First-principles data

[LDA on r²SCAN+rVV10 geometries] slab model of the orthorhombic Pca21 HfO2 (001) surface (free-standing, 6 cation layers), polar c axis, 1 NH3 adsorbed on each surface per 26 Å² cell, surfaces labeled by the as-cut polarization (remark: not checked against measurements; the film left that phase as it relaxed, and what it became depends on the search; sensitive to the arrangement of H): vacuum level at the polarization's positive face minus that at its negative face = 0.00 eV
[PBEsol on r²SCAN+rVV10 geometries] slab model of the orthorhombic Pca21 ZrO2 (001) surface (free-standing, 12 cation layers), c-axis polarization, per 27 Å² cell: 1 extra OH⁻ on the positive side, 1 extra H⁺ on the negative side (remark: not checked against measurements; sensitive to the arrangement of H): vacuum level at the polarization's positive face minus that at its negative face = 0.31 eV
[LDA on r²SCAN+rVV10 geometries] a free-standing (101) film of 8 cation layers cut from polar orthorhombic (Pca21) Hf0.5Zr0.5O2, polar axis c, Hf and Zr in alternate planes, with 1 × (OH⁻ added on the positive face and H⁺ added on the negative face) per 37 Å² cell (remark: not checked against measurements; sensitive to the arrangement of H): vacuum level at the polarization's positive face minus that at its negative face = 0.07 eV
[LDA on r²SCAN+rVV10 geometries] unsupported w-AlN(0001) film (P6_3mc, 10 cation layers), 2 by 2 cell, the positive face taking up 3 F⁻ and the negative face the same number of H⁺ for every 33 Å² (remark: not checked against measurements; sensitive to the arrangement of H): vacuum level at the polarization's positive face minus that at its negative face = 6.38 eV